Calculated properties

Formula & Case & Theory & Energy of mixing from Sn3Se4S2 and Sn3S2O4 as such sheets [meV/atom] \\
\hline
Sn3SeS2O3 & sheet & r²SCAN+D3(BJ) & 50.81 \\